amorphous HfO2 with 6.7 OH per 100 Å² of surface, HfI4 adsorbed on a full inhibitor layer of butanethiol (bound by BuSH + OH* → C4H9S* + H2O; 3.3 per nm²), supercell area of 1.19 nm² / r²SCAN+rVV10 (remark: one patch of a glass that a learned potential made) / shortest distance from the molecule's Hf to an inhibitor's S: 2.59 Å / height of the precursor's Hf above the undisturbed layer's top heavy atom: -0.8 Å / net Bader charge of the adsorbed molecule: -0.04 e
short-circuited capacitor of tetragonal P4mm BaTiO3(001) with Ir-terminated IrAl(001) electrodes, film: 17 cation layers, termination: BaO, electrodes: IrAl (CsCl prototype) strained to the film, model: abrupt single-domain / r²SCAN+rVV10 (remark: this method missed its lab check; the electrode is strained by up to 6.2%; carriers spilled into the film in r2SCAN+rVV10, so barriers and fields reflect a pinned band edge, not the interface; includes any change in the interface's bonding) / change in the electron barrier on polarization switching (pointing away from the electrode minus toward it): -1.00 eV / change in the electron barrier on polarization switching (pointing away from the electrode minus toward it, scaled to a thick film): -0.80 eV / effective screening length: -0.102 Å
amorphous In-Ga-Zn oxide (In:Ga:Zn = 1:4:1), Ga atom (neighbours O at 1.81, 1.81 and 1.90 Å; H at 1.59 Å; nearest metal Zn at 3.11 Å; 1.59 Å from the defect) at an O vacancy holding one H (charge +1; as H on metal; the missing O was bonded to 3 Ga; nearest metals Ga at 1.8 Å, Ga at 2.0 Å, Ga at 2.1 Å, Ga at 2.8 Å and Ga at 3.4 Å) / LAK on r²SCAN geometries (remark: such values missed their lab check; a learned potential made the glass) / quadrupole coupling C_Q of ⁷¹Ga: 19.6 MHz / field-gradient asymmetry η: 0.32
the gas-phase dissociative ionization e⁻ + Ru(O)H2 → RuH2⁺ (rearranged) + O + 2 e⁻ / B2GP-PLYP-D3(BJ)//ωB97X-D3(BJ) (remark: not checked against measurements) / thermochemical threshold energy at 0 K: 12.65 eV
sphalerite-type AlN with 4.17% Ca occupancy of the cation sites and 4.17% O occupancy of the anion sites, no applied stress, one SQS realization with cell contents Al46Ca2N46O2 / DFT-r2SCAN (remark: not checked against measurements) / lattice constant a: 4.400 Å
isolated neutral Be–Zr diatomic system, lowest state found, E_int/Vnn, with Vnn the nuclear repulsion energy / scalar-relativistic r²SCAN (remark: not checked against measurements; r2SCAN's free Zr atom has a configuration that isn't the lowest in CCSD(T)) / screening function (0.7 Å apart): 0.0418 / screening function (0.8 Å apart): 0.0302 / screening function (0.9 Å apart): 0.0214 / screening function (1 Å apart): 0.0149 / screening function (1.1 Å apart): 0.0103 / screening function (1.2 Å apart): 0.00717
AlH2(N(CH3)2) adsorbed on Al/Ni-terminated NiAl(110) / rev-vdW-DF2 (remark: this method missed its lab check on binding energies) / harmonic free energy of adsorption at 10 Pa (200 °C): -1.00 eV / harmonic free energy of adsorption at 10 Pa (300 °C): -0.72 eV / harmonic free energy of adsorption at 10 Pa (400 °C): -0.45 eV
AlN(10-10), with one NH2 on each top Al and one H on each top N, reaction N-H* + SiH2Cl2 → N-SiH2Cl* + HCl (first ligand exchange), 0.93 nm² cell / transition-state theory on rev-vdW-DF2//r²SCAN+rVV10 (remark: r2SCAN+rVV10 missed its lab check on barriers; a barrierless path may exist; a higher saddle may lie on the way; the saddle may be that of another motion) / log10 of the rate constant of crossing the barrier in s⁻¹ (from the adsorbed state, 300 °C): 3.4 / log10 of the rate constant of crossing the barrier in s⁻¹ (from the adsorbed state, 400 °C): 4.9
gas-phase reaction YCp3(NH2Me) → YCp3 + MeNH2 / CCSD(T)//PBE0-D3(BJ) (remark: not checked against measurements) / bond dissociation enthalpy at 298 K: 85.6 kJ/mol
gas-phase dissociative electron attachment e⁻ + RhMe(CO) → Rh(CO) + CH3⁻ / r²SCAN-D4//ωB97X-D3(BJ) (remark: not checked against measurements) / thermochemical threshold energy at 0 K: 2.50 eV
RhSc3C4 in C2/m, monoclinic, geometry optimized at the r²SCAN level, axis convention c < a < b / PBEsol + Boltzmann transport with a constant mean free path (remark: not checked against measurements) / transverse orbital magnetoresistance Δρ/ρ (averaged over three axes, with field times mean free path at 100 T nm): 4.0 % / transverse orbital magnetoresistance Δρ/ρ (averaged over three axes, with field times mean free path at 1000 T nm): 81 % / longitudinal orbital magnetoresistance Δρ/ρ (averaged over three axes, with field times mean free path at 100 T nm): 1.5 % / longitudinal orbital magnetoresistance Δρ/ρ (averaged over three axes, with field times mean free path at 1000 T nm): 19 %
aluminum in Fm-3m, cubic, W_Al + N_i defect complex, periodic simulation cell of 108 sites / PBEsol on rescaled r²SCAN geometries (remark: not checked against measurements; takes r2SCAN's k-mesh correction, which is too large for this functional; the interaction reaches far, so further shells and periodic images may matter; may not be converged with the k-mesh; only an order of magnitude, with no vibrational entropy) / log10 of the equilibrium pairing constant (the pairs' concentration over the product of the lone atoms', all per host atom, in dilute solution at 100 °C): 3.1 / log10 of the equilibrium pairing constant (the pairs' concentration over the product of the lone atoms', all per host atom, in dilute solution at 400 °C): 2.2
bimolecular gas-phase addition step SiH4 + WOF4 → W(SiH3)(OH)F4 / ωB97X-D3(BJ) / Hirshfeld charge on the W in the first reactant: 1.01 e / H-Si distance (reacting bond in the second reactant): 1.48 Å / H-Si Mayer bond order (reacting bond in the second reactant): 0.96
sinoite (disilicon dinitride oxide), F dopant on an O site next to a Si vacancy defect, q = -2, S = 1/2, approximately C1 symmetry / DD-PBE0 on HSE06 geometries / net spin on all the F atoms: 0.00 electrons / net spin on all the N atoms: 0.97 electrons / net spin on all the O atoms: 0.00 electrons / net spin on all the Si atoms: 0.03 electrons
the gas-phase ion-pair formation e⁻ + In(allyl)2 → In(allyl)⁺ + allyl⁻ + e⁻ / r²SCAN-D4//ωB97X-D3(BJ) (remark: not checked against measurements) / thermochemical threshold energy at 0 K: 6.75 eV
wz-AlN:Mg,Mo with 6.25% Mg and 2.08% Mo as percentages of all cation sites, no applied stress, one SQS realization with cell contents Al44Mg3MoN48 / DFT-PBEsol / static permittivity perpendicular to c (at fixed strain): 8.81 / static permittivity along c (at fixed strain): 10.95
interstitial H near the a-Al2O3/a-In3GaZn2O8 interface, d = 6.8 Å from interface 2 into a-In3GaZn2O8, bonding: 1 O (q = +1), 1 In + 1 Zn (q = -1) / DFT-HSE06 (remark: one site in one model; shallow levels aren't counted) / stable charge across the gap of amorphous In3GaZn2O8: 1 e
IGZO in P2/m, monoclinic, P dopant on an O site, cation-ordered model, O sublattice site surrounded by 3 In + 1 Zn at 2.12 Å on average, spin moment 0 μB at charge +7 and 1 μB at charge +6, higher-energy local minimum at charge +7 / DFT-HSE06 (remark: it has rearranged away from the named sites; one charge is never the lowest (negative U); an unsure charge correction; such values missed their lab check) / relaxation energy (charge +7, from the geometry of charge +6): 1.36 eV
clean Cu(111), HfCl4 adsorbed on a full inhibitor layer of butylamine (bound by BuNH2 → C4H10N* + ½ H2; 6.1 per nm²), less one molecule per cell,, supercell area of 1.48 nm² / optB88-vdW//r²SCAN+rVV10 (remark: not checked against measurements; the adsorbed precursor has a lower state, perhaps behind a barrier) / molecular adsorption energy (negative if bound): -0.66 eV
interstitial O at the 180° domain wall on (010) in polar orthorhombic (Pca21) Hf0.5Zr0.5O2, Pbca-like wall with tetragonal mode reversed and polar layers in registry, layered cation order along c, q = -2, defect at (0.5, 0, 1) in the nonpolar parent cell, one defect per 53 Å² of wall / HSE06 on r²SCAN+rVV10 geometries (remark: not checked against measurements; the defect partly reverses its neighbours; the defect changes its form as the wall passes; a layer can be half reversed, so the wall's places are only nominal; the extra O can hold its layer partly reversed; uncorrected for its images' field, which can attract the wall) / binding energy to the wall (positive if they attract): 0.023 eV
amorphous multicomponent oxide with In, Ga and Zn cations in a mole ratio of 3:1:2, In atom (bonded to 6 O; 3.56 Å from the defect) at an O vacancy (charge +2; the missing O was bonded to 3 In and 1 Ga; nearest metals Ga at 2.2 Å, In at 2.3 Å, In at 2.4 Å, In at 2.5 Å and Zn at 3.2 Å) / DFT-r2SCAN (remark: such values missed their lab check, which had only other elements; a learned potential made the glass) / quadrupole coupling C_Q of ¹¹⁵In: 193 MHz / field-gradient asymmetry η: 0.77
Al-terminated L12 Al3Sc(100) with 8.2 O atoms per nm², deposited at random and annealed, mean value from 2 model surfaces, 134 Å² per periodic surface cell / PBEsol + Boltzmann transport (remark: the same calculation in r2SCAN missed its lab check on pure metals) / diffuseness 1 - p of electron scattering (share of drift momentum lost, 0 if specular): 0.749 / added resistivity times thickness per surface of a thick film: 19.93 μΩ cm nm
2H-MoSe2 (space group P63/mmc) doped with 2.0×10²¹ cm⁻³ bromine occupying 6.25% of the selenium sites, layered bulk, neutral dopants in a periodic supercell, undoped r2SCAN+rVV10 lattice parameters, without SOC / r²SCAN on r²SCAN+rVV10 geometries (remark: not checked against measurements) / magnetic moment per dopant: 0.74 μB / magnetic moment on Br: 0.03 μB / magnetic moment on Br's neighbors: 0.77 μB
aqueous reaction NH3 + Al(OH)2(NHAl(OH)2(H2O))(H2O) → Al(OH)2(NH2)(H2O) + Al(OH)2(NH2)(H2O), 1 M undissociated species in pure water, implicit solvent only / PBE0-D3(BJ)/SMD//B3LYP-D4 (remark: checked against only a few measurements) / Gibbs energy of reaction at 25 °C: -56.4 kJ/mol